DFT results

Zr3Cu2Pd2Si2 [Amm2]; GGA-PBEsol; mean Pd–neighbor distance (9 nearest neighbors) 2.752 angstrom